DFT results

1. Ga4AlP3Sb2 [Cm, No. 8]: HSE06 calculated widest gap in the density of states around EF 1.201 eV, calculated energy gap between occupied and unoccupied states 1.201 eV